First-principles data

Compound	Symmetry	Case	measured	Theory	Remark	Result
PdNi3Ag2Sn2	Pm	+0.75% biaxial strain in the (010) plane	-	revPBE	-	density of electronic states g(E) within roughly 0.2 eV on either side of the Fermi level 0.627 states/eV per atom; energy difference ΔE with respect to the unstrained lattice 0.733 meV atom⁻¹; average of the two in-plane principal stresses (tension taken as positive) 1.043 GPa
WHfS4	-	2D sheet	-	PBE	-	density of electronic states g(E) within roughly 0.2 eV on either side of the Fermi level 0.546 states/eV per atom
TaW3Si3Ge	#25	-	-	PBEsol	-	density of electronic states g(E) within roughly 0.2 eV on either side of the Fermi level 0.555 states/eV per atom
CoPdSi2	#4	biaxial ε∥ = -0.5%, (001) plane	-	PBE	-	density of electronic states g(E) within roughly 0.2 eV on either side of the Fermi level 0.437 states/eV per atom; energy difference ΔE with respect to the unstrained lattice 0.387 meV atom⁻¹; average of the two in-plane principal stresses (tension taken as positive) -0.931 GPa
LiZn	#166	-	-	PBE	-	density of electronic states g(E) within roughly 0.2 eV on either side of the Fermi level 0.315 states/eV per atom; mean magnitude of the group velocity on the Fermi surface 10.18 10⁵ m/s; energy difference ΔE with respect to the Fd-3m phase 116.5 meV atom⁻¹
HfWNi2	#47	-	-	WC	-	density of electronic states g(E) within roughly 0.2 eV on either side of the Fermi level 0.962 states/eV per atom; mean magnitude of the group velocity on the Fermi surface 3.625 10⁵ m/s
Zr2V3W4Mo	#35	[010] axis strained uniaxially by +1%	-	r2SCAN	-	density of electronic states g(E) within roughly 0.2 eV on either side of the Fermi level 0.921 states/eV per atom; energy difference ΔE with respect to the unstrained lattice 0.977 meV atom⁻¹; longitudinal stress in uniaxial tension (+) or compression (−) 2.081 GPa
Ni4GeSi3	#146	+1% equibiaxial strain in (0001), other strain components zero	-	PBEsol	-	density of electronic states g(E) within roughly 0.2 eV on either side of the Fermi level 0.347 states/eV per atom; energy difference ΔE with respect to the unstrained lattice 2.786 meV atom⁻¹; average of the two in-plane principal stresses (tension taken as positive) 3.942 GPa
3C-Ag	-	-	shear modulus = 28 GPa (fcc), Young's modulus = 81 GPa, C11 = 124 GPa (single crystal, 300 K), C12 = 93.7 GPa (single crystal, 298 K)	optB88-vdW	-	density of electronic states g(E) within roughly 0.2 eV on either side of the Fermi level 0.272 states/eV per atom; mean magnitude of the group velocity on the Fermi surface 14.06 10⁵ m/s; isotropic shear modulus μ (Hill approximation) 27.58 GPa; isotropic Young's modulus in the Voigt–Reuss–Hill (VRH) scheme 75.67 GPa; second-order elastic constant C11 118.0 GPa; second-order elastic constant C12 88.43 GPa
La2PbSnO6	#123	-	-	PBEsol	doubtful	density of electronic states g(E) within roughly 0.2 eV on either side of the Fermi level 0.611 states/eV per atom
D022 TiAl3	-	biaxial ε∥ = +1.5%, (001) plane	-	PBEsol	-	density of electronic states g(E) within roughly 0.2 eV on either side of the Fermi level 0.482 states/eV per atom; mean magnitude of the group velocity on the Fermi surface 4.283 10⁵ m/s; energy difference ΔE with respect to the unstrained lattice 5.190 meV atom⁻¹; average of the two in-plane principal stresses (tension taken as positive) 3.814 GPa
Ba2HfReO6	#123	+3.38% [110]/[001] shear strain	-	PBE	-	density of electronic states g(E) within roughly 0.2 eV on either side of the Fermi level 0.269 states/eV per atom; energy difference ΔE with respect to the unstrained lattice 3.953 meV atom⁻¹; tangential stress 2.726 GPa